3R-silver nickelate, (101̄1)-oriented surface, O-terminated, with Ni beneath by r²SCAN => work function 6.88 eV
K₂SnSe₃ (space group P1̄), (110)-oriented surface, K-terminated, with Se beneath, from the bulk band edges by HSE06 => ionization potential 5.26 eV
Sr₂ZnMoO₆ (space group I4/m), Va_O defect, 8h site at (0.22, 0.3, 0), under the most favorable growth conditions for the defect by r2SCAN with HSE06 band edges (remark: further charges may be stable) => formation energy (EF = Eg/2) -1.48 eV
low-temperature covellite (copper(II) sulfide), (100)-oriented surface, CuS-terminated, with CuS beneath by r²SCAN => direction-averaged surface stress (tensile positive) 0.1 N/m
SrSc₂Se₄ (space group Pnma), (101)-oriented surface, Se-terminated, with ScSe beneath, from the bulk band edges by r2SCAN+rVV10 => electron affinity 4.40 eV
sulvanite copper niobium sulfide (space group P4̄3m), Nbᵢ defect by r2SCAN with HSE06 band edges => unpaired-electron count n_unp at a net charge of +3 0.00, unpaired-electron count n_unp at a net charge of +2 1, unpaired-electron count n_unp at a net charge of +1 2, unpaired-electron count n_unp at a net charge of 0 1, unpaired-electron count n_unp at a net charge of -1 2
double perovskite Sr₂NdTaO₆, W_Ta defect by r2SCAN with HSE06 band edges (remark: further charges may be stable) => unpaired-electron count n_unp at a net charge of +1 0.00, unpaired-electron count n_unp at a net charge of 0 1, unpaired-electron count n_unp at a net charge of -1 2, unpaired-electron count n_unp at a net charge of -2 3
Pd₂As (space group Cmc2₁), (001)-oriented surface, Pd-terminated, with As beneath by r²SCAN => work function 4.75 eV
KAsOF4 (space group P21/c), (001) surface, ending in 2 F over KF, from the bulk band edges by r²SCAN => ionization potential 7.60 eV
Sr₂MnReO₆ (space group P2₁/c) by r²SCAN => dNN(Re–O) 1.88 Å, dNN(Mn–O) 2.07 Å, dNN(Sr–O) 2.54 Å
pyrite-type ruthenium disulfide, (100)-oriented surface, S-terminated, with Ru beneath, from the bulk band edges by r²SCAN => ionization potential 5.42 eV
α-Al2O3 (space group R-3c), Zn on Al's site next to a vacancy of Al by PBE0 (remark: Zn_Al–v_Al(0) can rearrange into a lower defect; Zn_Al–v_Al can rearrange into a lower defect) => (0/-) defect level above the top of the valence band 1.82 eV
SrB2H6 (space group R3m) by r2SCAN+rVV10 => dNN(B–H) 1.23 Å, dNN(Sr–H) 2.66 Å
HfVF₆ (space group C2/m), (111̄)-oriented surface, terminated by half a layer of F, with F, HfVF₂, F, 2 F and F beneath by r2SCAN+U => E_surf 0.47 J/m^2
pyrochlore yttrium pyrogermanate (space group Fd3̄m), Y_Ge defect by r2SCAN with HSE06 band edges (remark: further charges may be stable) => ZPL position for electron capture by a center of charge 0 3.91 eV, lattice relaxation energy for electron capture by the 0 charge state 1.21 eV, mean phonon energy Eph for capture of an electron by the 0 charge state 64 meV, Huang–Rhys factor S (lower bound, electron capture, q = 0) 18.9, classical energy barrier to non-radiative electron capture by the defect in charge state 0 1.50 eV, PL peak position for radiative electron capture by the 0 charge state 2.70 eV
CuPt-ordered InGaP₂ (space group R3m), (112̄0)-oriented surface, InGaP₂-terminated, with InGaP₂ beneath, from the bulk band edges by HSE06 => ionization potential 5.49 eV
Sr₂MgGe₂O₇ (space group P4̄2₁m), (100)-oriented surface, O-terminated, with Sr beneath by r²SCAN => energy of filled surface states above the top of the valence band 1.26 eV, direction-averaged surface stress (tensile positive) 0.8 N/m
wurtzite copper(I) iodide, (112̄0)-oriented surface, CuI-terminated, with CuI beneath, from the bulk band edges by r2SCAN+rVV10 => ionization potential 4.75 eV [experimental value: CuI (F-43m): ionisation energy = 6 eV (photoemission threshold)]
Nb₄CuSi (space group P4/mcc), dilute Pd solute by r²SCAN (remark: it replaces Cu; with a chemical potential of -0.03 eV for the replaced atom) => heat of solution ΔH_sol from the pure element -0.28 eV
lithium hexafluoroantimonate (LiSbF₆) (space group R3̄), Va_F defect by DD-RSH-CAM => (+/0) defect level above the top of the valence band 8.27 eV, (+/0) defect level below the bottom of the conduction band 4.37 eV, (0/-) defect level above the top of the valence band 9.43 eV, (0/-) defect level below the bottom of the conduction band 3.20 eV
AgAlTeS (space group I2₁2₁2₁), (101)-oriented surface, Te-terminated, with Al beneath, from the bulk band edges by HSE06 => electron affinity 4.04 eV
Co₅Ge₃ (space group Cmmm), (110)-oriented surface, terminated by half a layer of CoGe, with Co beneath by r²SCAN => displacement of surface germanium atoms away from the middle of the slab 0.02 Å, displacement of surface cobalt atoms away from the middle of the slab -0.33 Å
Sr₆Ge₅N₂ (space group Pmmn), (010)-oriented surface, Ge-terminated, with Sr, Sr, Ge and N beneath by r²SCAN => E_surf 0.85 J/m^2
indium gallium zinc oxide (ZnInGaO₄) (space group R3m), In_Zn defect, at the defect's most favorable μ limit by r2SCAN with HSE06 band edges (remark: further charges may be stable) => formation energy (EF = Eg/2) -1.17 eV